Calculated properties

- tetragonal YC2 (space group I4/mmm), r2SCAN structure: LAK ballistic conductance per area (across the (001) plane) 0.825 ×10¹⁵ S/m², ballistic conductance per area (across the (100) plane) 0.653 ×10¹⁵ S/m², ballistic conductance per area (across the (110) plane) 0.601 ×10¹⁵ S/m², ballistic conductance per area (across the (101) plane) 0.706 ×10¹⁵ S/m², ballistic conductance per area (across the (111) plane) 0.644 ×10¹⁵ S/m²
- bare (110) face of RuAl, intact adsorbed SiMeCl3, at a coverage of 1.00/nm²: r2SCAN on r2SCAN+rVV10 geometries (remark: at best metastable, as a reacted form is lower) work function with the adsorbate 4.03 eV
- GaN (gallium nitride), nearest-neighbor Si$_{\mathrm{Ga}}$–Fe$_{\mathrm{Ga}}$ pair, charge +1, C1 symmetry, local vibrational mode: the highest of 7, mainly a stretch of N-Si: r2SCAN (remark: may lie within the host's longitudinal optical band) isotope shift of the harmonic wavenumber (³⁰Si in place of ²⁸Si at the defect's Si) -5.0 cm-1, isotope shift of the harmonic wavenumber (¹⁵N in place of ¹⁴N at an N 1.77 Å from the defect's Si) -16.8 cm-1
- am-In$_2$O$_3$, O atom (bonded to 4 In; 3.35 Å from the defect) at an O vacancy holding one H (charge -1; as H on metal; the missing O was bonded to 3 In; nearest metals In at 1.8 Å, In at 1.9 Å, In at 2.2 Å, In at 3.5 Å and In at 3.5 Å): r2SCAN (remark: such values missed their lab check; a learned potential made the glass; it may ionize in a larger cell; metals trap two of the electrons, and in HSE06 such forms are almost never as stable as charge +1) quadrupole coupling C_Q of ¹⁷O 2.06 MHz, field-gradient asymmetry η 0.87
- bare, distorted (100) surface of cubic TaN, O atom (in CO; bonded to C, and to Ta of the surface) of reacted CO (turned into CNO (with N from the slab, on Ta)), at a coverage of 0.65/nm²: RPBE ΔSCF on r2SCAN+rVV10 geometries (remark: its lab check passed, but had no case like this; the thin slab distorts; the surface is metastable, as it has a lower form; includes a rearrangement of the slab; the slab is probably too thin, so it may be 0.4 eV off; other products may be lower) core-level O 1s binding energy (from the Fermi level, calibrated to one measured line) 533.49 eV
- polar orthorhombic Hf$_{0.5}$Zr$_{0.5}$O$_2$ with Ti substituting for 6.25% of the cations, stress-free, single Hf$_{15}$Zr$_{15}$Ti$_2$O$_{64}$ special quasirandom structure, collective polarization reversal through the Pbcm intermediate with oxygen crossing the cation planes: r2SCAN (remark: the same calculation in r2SCAN+rVV10 missed its lab check; real films switch at far lower fields) intrinsic coercive field from the path's steepest slope (forward) 15.3 MV/cm, intrinsic coercive field from the path's steepest slope (backward) 15.4 MV/cm
- bare (0001) face of ruthenium, reaction HfCp(NMe2)3 → C11H22HfN3* + H* (by C-H scission; HfCp(NMe2)3 = (cyclopentadienyl)tris(dimethylamido)hafnium) at a full inhibitor layer of (dimethylamino)trimethylsilane (bound by SiMe3(NMe2) → SiC5H14N* + ½ H2; 1.9 per nm²), 10 Pa gas pressure, 1.57 nm² cell: transition-state theory on optB88-vdW//r2SCAN+rVV10 (remark: not checked against measurements; an unconfirmed saddle; assumes that the H is carried off; the inhibitors move aside, over an unknown barrier; with estimated vibrations) log10 of the net rate per site in s⁻¹, ignoring competing reactions (150 °C) -9.0, log10 of the net rate per site in s⁻¹, ignoring competing reactions (250 °C) -8.6, log10 of the net rate per site in s⁻¹, ignoring competing reactions (350 °C) -8.3
- adatom of aluminum on the Al-terminated (100) facet of NiAl in the CsCl structure, without reconstruction, thermodynamically most stable termination: RPBE (remark: not checked against measurements; this ideal face wouldn't be stable in equilibrium) effective formation energy (against the bulk, stoichiometric crystal at 300 °C) 0.30 eV